DFT results

With PBE0-D3(BJ)/SMD//B3LYP-D4 with no outer waters and a literature proton hydration energy, we obtain for the dissociation of [Ir(OH)5(H2O)]⁻ into [Ir(OH)6]²⁻ and H⁺ in water (remark: the same calculation in ωB97M-V/SMD missed its lab check; the method's mean absolute error on like measurements is 4.1 log units) a pKa at 25 °C of 12.9. With r²SCAN, we obtain for an O atom (neighbours Zn at 1.90 Å (which has 4 O), Zn at 1.91 Å (4 O), Zn at 1.93 Å (3 O); 3.62 Å from the defect) at an O vacancy holding one H (charge -1; as H on metal; the missing O was bonded to 1 In and 3 Zn; nearest metals In at 1.9 Å, Zn at 1.9 Å, Zn at 2.3 Å, Zn at 2.4 Å and Zn at 3.6 Å) in amorphous In-Zn oxide (In:Zn = 1:2) (remark: not checked against measurements; a learned potential made the glass; it may ionize in a larger cell; metals trap two of the electrons, and in HSE06 such forms are almost never as stable as charge +1; without the cell's charged background, about 0.2 eV higher per unit of positive charge; with the core hole its sign may differ) an initial-state O 1s binding-energy shift (relative to its element's mean in the defect-free film) of -0.73 eV and an initial-state O 1s binding-energy shift (relative to the same atom without the defect) of -0.72 eV. With r²SCAN, we obtain for 1/2[1-10](111) slip in cubic Si in No. 227 (shuffle set, p = 10×10²⁰ cm⁻³) (remark: not checked against measurements) a unstable stacking fault energy (also relaxed sideways) of 1700 mJ/m² and a fraction of the slip at the energy's maximum (also relaxed sideways) of 0.5. With PBE0-D3(BJ)//ωB97X-D3(BJ), we obtain for the gas-phase insertion WOCl4 + SiCl2 → WO(SiCl3)Cl3 (remark: the same calculation in ωB97M-V missed its lab check on transition metals' reaction enthalpies) a reaction enthalpy at 298 K of -174.0 kJ/mol.